DFT results

## tetragonal Al2AsP (P-4m2, #115), O_{i}
r2SCAN, against HSE06's band edges results
acceptor ionization energy ΔEA from the valence band edge: 1.29 eV
depth ΔE of the deepest defect level from the closer of Ec and Ev: 0.63 eV

## monoclinic Ag2CdSiTeS3 (Cm, #8), In_{Si}
a hydrogen-like model (on r2SCAN's band mass) results
remark: a hydrogen-like estimate
acceptor ionization energy ΔEA from the valence band edge: 0.11 eV
depth ΔE of the deepest defect level from the closer of Ec and Ev: 0.11 eV

## orthorhombic Bi4O4Se3 (Amm2, #38), Lu_{Bi}
r2SCAN, against HSE06's band edges results
acceptor ionization energy ΔEA from the valence band edge: 0.91 eV
depth ΔE of the deepest defect level from the closer of Ec and Ev: 0.32 eV
defect PL peak position: 0.15 eV
classical capture barrier: 0.01 eV

## cubic Zn8Se7S (F-43m, #216), Li_{Zn}
a hydrogen-like model (on r2SCAN's band mass) results
remark: a hydrogen-like estimate
acceptor ionization energy ΔEA from the valence band edge: 0.12 eV
depth ΔE of the deepest defect level from the closer of Ec and Ev: 0.12 eV

## In7AlAs8 (F-43m), Ca on In's site
a hydrogen-like model (on r2SCAN+rVV10's band mass) results
remark: a hydrogen-like estimate
acceptor ionization energy ΔEA from the valence band edge: 0.04 eV
depth ΔE of the deepest defect level from the closer of Ec and Ev: 0.04 eV

## AgCuHgGeTe4 (I-4), interstitial F
a hydrogen-like model (on r2SCAN's band mass) results
remark: a hydrogen-like estimate
acceptor ionization energy ΔEA from the valence band edge: 0.05 eV
depth ΔE of the deepest defect level from the closer of Ec and Ev: 0.05 eV

## tetragonal Ca2LaAgF8 (I4/mmm, #139), Se_{F}
r2SCAN, against HSE06's band edges results
acceptor ionization energy ΔEA from the valence band edge: 2.62 eV
depth ΔE of the deepest defect level from the closer of Ec and Ev: 2.62 eV
defect PL peak position: 1.78 eV
classical capture barrier: 0.69 eV

## rhombohedral ZnInAsSe (R3m, #160), P_{Se}
a hydrogen-like model (on r2SCAN+rVV10's band mass) results
remark: a hydrogen-like estimate
acceptor ionization energy ΔEA from the valence band edge: 0.04 eV
depth ΔE of the deepest defect level from the closer of Ec and Ev: 0.04 eV

## monoclinic Rb2Pb2Se3 (C2/c, #15), Na_{Pb}
a hydrogen-like model (on r2SCAN+rVV10's band mass) results
remark: a hydrogen-like estimate
acceptor ionization energy ΔEA from the valence band edge: 0.01 eV
depth ΔE of the deepest defect level from the closer of Ec and Ev: 0.01 eV

## zinc-blende indium monophosphide, Ca_{In}
r2SCAN+rVV10, against HSE06's band edges results
acceptor ionization energy ΔEA from the valence band edge: 0.09 eV
depth ΔE of the deepest defect level from the closer of Ec and Ev: 0.09 eV

## orthorhombic Ca3SiO (Pnma, #62), C_{i}
r2SCAN, against HSE06's band edges results
acceptor ionization energy ΔEA from the valence band edge: 0.35 eV
depth ΔE of the deepest defect level from the closer of Ec and Ev: 0.27 eV

## rhombohedral GaAl3O6 (R-3, #148), Zn_{i}
r2SCAN, against HSE06's band edges results
acceptor ionization energy ΔEA from the valence band edge: 6.26 eV
depth ΔE of the deepest defect level from the closer of Ec and Ev: 1.33 eV

## AgBO2 (Cc), Ni on B's site
r2SCAN, against HSE06's band edges results
acceptor ionization energy ΔEA from the valence band edge: 0.80 eV
depth ΔE of the deepest defect level from the closer of Ec and Ev: 0.80 eV
defect PL peak position: 1.32 eV
classical capture barrier: 0.68 eV

## rhombohedral GaAlAsP (R3m, #160), Au_{Al}
r2SCAN, against HSE06's band edges results
acceptor ionization energy ΔEA from the valence band edge: 0.80 eV
depth ΔE of the deepest defect level from the closer of Ec and Ev: 0.80 eV

## cubic Zn4Te3Se (P-43m, #215), Li_{Zn}
a hydrogen-like model (on r2SCAN+rVV10's band mass) results
remark: a hydrogen-like estimate
acceptor ionization energy ΔEA from the valence band edge: 0.08 eV
depth ΔE of the deepest defect level from the closer of Ec and Ev: 0.08 eV

## cubic In3GaO6 (Ia-3, #206), F_{i}
r2SCAN, against HSE06's band edges results
acceptor ionization energy ΔEA from the valence band edge: 1.10 eV
depth ΔE of the deepest defect level from the closer of Ec and Ev: 1.10 eV

## orthorhombic Ba3TaAs3O (Pnma, #62), Ge_{As}
r2SCAN+rVV10, against HSE06's band edges results
acceptor ionization energy ΔEA from the valence band edge: 0.78 eV
depth ΔE of the deepest defect level from the closer of Ec and Ev: 0.78 eV

## germanium-I, Hf_{Ge}
r2SCAN, against HSE06's band edges results
acceptor ionization energy ΔEA from the valence band edge: 0.71 eV
depth ΔE of the deepest defect level from the closer of Ec and Ev: 0.05 eV

## hexagonal moly disulfide (P63/mmc, #194), vanadium substitutional on molybdenum
a hydrogen-like model (on r2SCAN+rVV10's band mass) results
remark: a hydrogen-like estimate
acceptor ionization energy ΔEA from the valence band edge: 0.09 eV
depth ΔE of the deepest defect level from the closer of Ec and Ev: 0.09 eV

## orthorhombic Ag2SiSe3 (Cmc21, #36), Ni_{Si}
r2SCAN+rVV10, against HSE06's band edges results
acceptor ionization energy ΔEA from the valence band edge: 0.48 eV
depth ΔE of the deepest defect level from the closer of Ec and Ev: 0.48 eV

## hexagonal Ca3SbBO3 (P63/mmc, #194), O_{i}
r2SCAN, against HSE06's band edges results
acceptor ionization energy ΔEA from the valence band edge: 1.47 eV
depth ΔE of the deepest defect level from the closer of Ec and Ev: 1.42 eV

## rhombohedral MgHgTe2 (R3m, #160), P_{Te}
a hydrogen-like model (on r2SCAN+rVV10's band mass) results
remark: a hydrogen-like estimate
acceptor ionization energy ΔEA from the valence band edge: 0.04 eV
depth ΔE of the deepest defect level from the closer of Ec and Ev: 0.04 eV

## tetragonal Zr3TiO8 (I-42m, #121), Sr_{Zr}
r2SCAN, against HSE06's band edges results
acceptor ionization energy ΔEA from the valence band edge: 0.86 eV
depth ΔE of the deepest defect level from the closer of Ec and Ev: 0.86 eV
defect PL peak position: 3.27 eV
classical capture barrier: 2.27 eV

## orthorhombic Sr2La2O5 (Cmce, #64), O_{i}
r2SCAN, against HSE06's band edges results
acceptor ionization energy ΔEA from the valence band edge: 2.18 eV
depth ΔE of the deepest defect level from the closer of Ec and Ev: 2.18 eV